crystal & system & functional & remark & ⁹¹Zr isotropic hyperfine coupling constant [MHz] \\
\hline
baddeleyite (ZrO$_2$) & Ca-on-Zr substitution complexed with a Cl-on-O substitution (CaZr–ClO), charge -2, spin 1/2, on the O site with 3 Zr at a mean 2.09 Å, about C1 symmetry, nucleus: Zr with 7 O at 2.07 to 2.29 Å, 3.11 Å from the atom with the most spin & r²SCAN on HSE06 geometries & hardly checked against measurements for such a metal; much of the isotropic part may be the PAW potential's error; the isotropic part is numerically unsure by about 3 MHz; the orbital term is left out, and may be large; the isotropic part lacks core polarization; in a test radical the isotropic part was over 25% off the all-electron value & 29.2 \\